Computed values

We ran PBE0-D3(BJ)/SMD//B3LYP-D4 on the aqueous Ti(OH)F2-OTi(OH)3 + HCl reaction (Ti–O cleavage, TiO2 cluster model) (route starting with metal binding of the new group, in 1 M pre-associated etchant with 3 extra explicit solvent waters) (remark: this method missed its lab check; the change with temperature is unreliable; the vibrations don't confirm a saddle; the metal has fewer neighbors than in many solids, so may react far more easily than its film; the metal may hold too few waters; ωB97M-V's barriers on metals are below measured ones; forms with a further bridge, which can be much lower, were left out) and found that its decadic logarithm of the Eyring–Polanyi rate per bond in s⁻¹ at 80 °C with the pre-formed etchant complex at 1 mol dm⁻³ is 4.9.
When the aqueous cleavage of the Sn-O bond of Sn(CH3)(OH)2-OSn(OH)2CH3 (a cluster model of a tin-oxo resist) by F⁻ (3 further explicit waters, etchant at 1 mol/L, a path on which the metal first binds the new group) is calculated with ωB97M-V/C-PCM//B3LYP-D4 (remark: this method missed its lab check; the change with temperature is unreliable; the metal has fewer neighbors than in many solids, so may react far more easily than its film; the metal may hold too few waters; ωB97M-V's barriers on metals are below measured ones; forms with a further bridge, which can be much lower, were left out), the per-bond log10 TST rate (rate in s⁻¹) for 1 M etchant at T = 80 °C is 7.3.
We ran PBE0-D3(BJ)/SMD//B3LYP-D4 on water-induced Zr–O bond scission in aqueous Zr(OH)F2-OZr(OH)3 (a molecular model of ZrO2) (hydrolysis in pure water, 3 additional explicit water molecules) (remark: this method missed its lab check; the change with temperature is unreliable; the metal has fewer neighbors than in many solids, so may react far more easily than its film; the metal may hold too few waters; ωB97M-V's barriers on metals are below measured ones; forms with a further bridge, which can be much lower, were left out) and found that its log10 of the pseudo-first-order Eyring rate constant per bond in s⁻¹ at 80 °C in pure water is 6.0 and its log10 of the pseudo-first-order Eyring rate constant per bond in s⁻¹ at 160 °C in pure water is 7.1.
We ran PBE0-D3(BJ)/SMD//B3LYP-D4 on the wet-etch step in which aqueous OH⁻ breaks the Si-Ge bond of the SiGe cluster model Si(SiH3)2(OH)-GeH3 (3 extra explicit H2O, [etchant] = 1 M, associative pathway) (remark: this method missed its lab check; the change with temperature is unreliable; ωB97M-V's barriers for Ge and SiGe are far above those from measured etch rates) and found that its per-bond log10 TST rate (rate in s⁻¹) for 1 M etchant at T = 80 °C is 4.3.
When the aqueous oxidation of the Ge-Ge bond of Ge(OGeH3)2(GeH3)-GeH3 (a cluster model of germanium under its native oxide) by H2O2 (3 more waters included explicitly, 1 mol dm⁻³ etchant, oxidation proceeds stepwise) is calculated with PBE0-D3(BJ)/SMD//B3LYP-D4 (remark: this method missed its lab check; the change with temperature is unreliable; ωB97M-V's barriers for Ge and SiGe are far above those from measured etch rates), the per-bond log10 TST rate (rate in s⁻¹) for 1 M etchant at T = 80 °C is -6.6.
We ran DLPNO-CCSD(T)/CBS//B3LYP-D4 plus ωB97M-V/SMD solvation on the Si-H cleavage reaction between the F⁻ anion and silicon in aqueous media (cluster model: Si(SiH3)3-H) (no added explicit waters, c(etchant) = 1 mol dm⁻³, via an associative pathway) (remark: this method missed its lab check; the change with temperature is unreliable; rough, as its top isn't a saddle; with so few waters the barrier may be far off) and found that its per-bond log10 TST rate (rate in s⁻¹) for 1 M etchant at T = 80 °C is -0.8.
We ran PBE0-D3(BJ)/SMD//B3LYP-D4 on the aqueous cleavage of the Si-F bond of Si(OH)3-F by acid hydrolysis with H3O⁺ (1 further explicit water, etchant at 1 mol/L, associative path) (remark: this method missed its lab check; the change with temperature is unreliable; with so few waters the barrier may be far off) and found that its per-bond log10 TST rate (rate in s⁻¹) for 1 M etchant at T = 80 °C is -5.4 and its per-bond log10 TST rate (rate in s⁻¹) for 1 M etchant at T = 160 °C is -3.4.
We ran r2SCAN-D4/SMD//B3LYP-D4 on the aqueous cleavage of the Ge-O bond of GeH(GeH3)2-OH (a cluster model of germanium) by OH⁻ (3 further explicit waters, etchant at 1 mol/L, associative path) (remark: this method missed its lab check; the change with temperature is unreliable) and found that its per-bond log10 TST rate (rate in s⁻¹) for 1 M etchant at T = 80 °C is 6.5.
When the aqueous Si-H bond oxidation of SiH3-H by H2O2 (with HCl) (microsolvated by 3 additional waters, 1 M etchant with its components preassociated, oxidation in a single step) is calculated with r2SCAN-D4/SMD//B3LYP-D4 (remark: this method missed its lab check; the change with temperature is unreliable; another saddle is lower in this method), the decadic logarithm of the Eyring–Polanyi rate per bond in s⁻¹ at 80 °C with the pre-formed etchant complex at 1 mol dm⁻³ is -4.3.
We ran ωB97M-V/C-PCM//B3LYP-D4 on the aqueous cleavage of the Ge-O bond of Ge(GeH3)3-OH (a cluster model of germanium) by H3PO4 (3 further explicit waters, etchant at 1 mol/L, associative path) (remark: this method missed its lab check; the change with temperature is unreliable; rough, as its top isn't a saddle) and found that its per-bond log10 TST rate (rate in s⁻¹) for 1 M etchant at T = 80 °C is 1.6 and its per-bond log10 TST rate (rate in s⁻¹) for 1 M etchant at T = 160 °C is 1.9.
When B-N bond hydrolysis (aq) of the BN cluster model B(NH2)(OH)-NHB(NH2)2 (associative mechanism, in pure water, 3 extra water molecules treated explicitly) is calculated with LC-ωPBE-D3(BJ)/SMD//B3LYP-D4 (remark: this method missed its lab check; the change with temperature is unreliable), the log10 of the pseudo-first-order Eyring rate constant per bond in s⁻¹ at 80 °C in pure water is -0.3 and the log10 of the pseudo-first-order Eyring rate constant per bond in s⁻¹ at 160 °C in pure water is 0.3.
We ran ωB97M-V/C-PCM//B3LYP-D4 on the cleavage of the Ge–Ge bond in the Ge cluster model Ge(GeH3)(OH)2-GeH3 by aqueous OH⁻ (4 extra explicit H2O, [etchant] = 1 M, associative pathway) (remark: this method missed its lab check; the change with temperature is unreliable; ωB97M-V's barriers for Ge and SiGe are far above those from measured etch rates) and found that its per-bond log10 TST rate (rate in s⁻¹) for 1 M etchant at T = 80 °C is 3.3.
We ran r2SCAN-D4/SMD//B3LYP-D4 on the wet-etch step in which aqueous OH⁻ breaks the In-N bond of the InN cluster model In(OH)2(H2O)-NHIn(OH)2(H2O) (1 M etchant, +3 explicit H2O, hydrolytic cleavage) (remark: this method missed its lab check; the metal has fewer neighbors than in many solids, so may react far more easily than its film; the metal may hold too few waters; ωB97M-V's barriers on metals are below measured ones; forms with a further bridge, which can be much lower, were left out) and found that its per-bond log10 TST rate (rate in s⁻¹) for 1 M etchant at T = 25 °C is 2.9.
When the aqueous cleavage of the Si-N bond of SiCl(OH)2-NHSiH3 (a cluster model of nitride with leftover Cl) by H2PO4⁻ (3 extra explicit H2O, [etchant] = 1 M, associative pathway) is calculated with LC-ωPBE-D3(BJ)/SMD//B3LYP-D4 (remark: this method missed its lab check; the change with temperature is unreliable; ωB97M-V's Si-N barriers are far below those from measured etch rates), the per-bond log10 TST rate (rate in s⁻¹) for 1 M etchant at T = 80 °C is 7.6 and the per-bond log10 TST rate (rate in s⁻¹) for 1 M etchant at T = 160 °C is 6.6.
When Si(SiH3)F2-H + HF + H3O⁺ (aq), Si-H bond cleavage (Si cluster) (associative mechanism, 3 additional explicit waters, preformed etchant complex at 1 mol/L) is calculated with LC-ωPBE-D3(BJ)/SMD//B3LYP-D4 (remark: this method missed its lab check; the change with temperature is unreliable), the decadic logarithm of the Eyring–Polanyi rate per bond in s⁻¹ at 80 °C with the pre-formed etchant complex at 1 mol dm⁻³ is 0.6.
We ran r2SCAN-D4/SMD//B3LYP-D4 on the wet-etch step in which OH⁻(aq) cleaves the Si-Si bond of SiH3-SiH3 (cluster model of Si) (6 extra explicit H2O, [etchant] = 1 M, associative pathway) (remark: this method missed its lab check; the change with temperature is unreliable) and found that its per-bond log10 TST rate (rate in s⁻¹) for 1 M etchant at T = 80 °C is 3.8.